Simulation summary

* Zr3Sn8O22 (P-1): r2SCAN meta-GGA net moment 0.0 μB per atom
* RbCaAs (P4/nmm): HSE06 hybrid DFT theoretical least direct gap 2.32 eV
* Sr-åkermanite (Sr₂MgSi₂O₇), ion: Cu, by: interstitial: the learned potential PET-MAD (on structures that it relaxed and DFT didn't) migration barrier for interstitial Cu, by a learned potential 1.18 eV, migration barrier for interstitial Cu in all three directions, by a learned potential 1.22 eV
* TiN on 2.3 nm HfO2 and 0.5 nm SiO2, oxygen plane with 3 N: drift-diffusion with the PBEsol/HSE06 barrier threshold voltage -0.0359 V